Calculated properties

We ran MACE-MPA-0 (machine-learned potential) on hexagonal AuC2SV4 [P-6m2] and found that its mean atomic volume is 12 A^3/atom.
When monoclinic BiS4Sb3Se2 [Cm] is calculated with HSE06+D3(BJ), the mean atomic volume is 24 A^3/atom.